Formula	Space group	System	Functional	Remark	Result	measured
V4Mo3Tc(104) surface	I4/mmm, #139	-	r²SCAN	-	surface energy 3.23 J/m2	-
BaHf6N8	P2/c, #13	-	r2SCAN+rVV10	-	volume 14.1 Å³/atom	-
Y2Au(010) surface	Pnma, #62	-	r²SCAN	-	surface energy 1.18 J/m2	-
Ta3Hg	P4/nmm, #129	-	r²SCAN	-	bulk modulus 153 GPa	-
Ti3Ta2WO14	P21/m, #11	-	r2SCAN+rVV10	-	net moment 0.00 μB/atom	-
Lu2OsAl3(21-31) surface	R-3m, #166	-	r²SCAN	-	surface energy 1.64 J/m2	-
AlPoAt(010) surface	Pnma, #62	-	r2SCAN+rVV10	-	surface energy 0.13 J/m2	-
Ba3In2Te4(01-13) surface	P-3m1, #164	-	r2SCAN+rVV10	-	surface energy 0.34 J/m2	-
BaSr5Fe2Ga2O12	Amm2, #38	O self-interstitial	r2SCAN+U	-	binding energy of one added O atom 0.90 eV; volume that one added O atom takes up -0.2 Å³; change of the cell's net moment with one O atom added 2 μB; size of the change of volume on adding one O atom 0.2 Å³	-
B20 MnSi	-	-	r²SCAN	-	density 5.83 g/cm³; energy above competing phases -11 meV/atom; cohesive energy 4.28 eV/atom; states at Fermi level 0.25 per eV per atom	density = 5.9 g/cm³ (288 K)
CuHg3Be3AlTe8	P-4	interstitial H	the study of a defect (r2SCAN+rVV10, against HSE06's band edges)	-	defect's formation energy in mid-gap, under the growth that favours it 1.97 eV	-
Sn2Ir3O10	Cmmm, #65	-	r²SCAN	the magnetic order is undecided	largest atomic moment 0.17 μB; magnetisation 0.00 T; size of the spin polarisation at Fermi level 0.00 %; lead of parallel spins over the best other order -1 meV per magnetic atom	-